1. Mg2Au3Bi (110) [P4/mmm], 9.4 Å thick film: HSE12s computed electronic band gap 0.00 eV
2. Ni3In4 [C2/m]: HSE06 computed electronic band gap 0.00 eV
3. Pt2Te [P63/mmc]: PBEsol computed electronic band gap 0.00 eV
4. InGa5Te3Se3 [Cm]: PBEsol computed electronic band gap 0.93 eV